Within PBE+D3(BJ), cubic CsO₄Cl [F-43m] (+1% [110] uniaxial strain) is found to have an effective mass of electrons of 0.57 m_e.
Within DFT-r2SCAN, Hf₂ScKO₆ [Amm2] (remark: doubtful) is found to have an effective mass of electrons of 2.27 m_e.
4H-ZnS was studied in DFT-r2SCAN, where its effective mass of electrons equals 0.20 m_e. Experimentally, ZnS (hexagonal (C6v)) has an electron mass of 0.28 m_e (single crystal).
Within DFT (LDA), Li2GeMoO6 [R-3] (at 8 GPa) is found to have an effective mass of electrons of 1.46 m_e.
SnSiO₄ [C2] (+1% [001] uniaxial strain) was studied in DFT-PBE, where its effective mass of electrons equals 0.66 m_e.
TiHfSr₂O₆ [P4/mmm] (under 8 GPa) was studied in DFT-PBEsol, where its effective mass of electrons equals 0.58 m_e.
SnSi4C5 [R3m] was studied in GFN1-xTB (tight binding), where its effective mass of electrons equals 0.60 m_e.
Within MS2, a sheet of In₆Se₅S is found to have an effective mass of electrons of 0.21 m_e.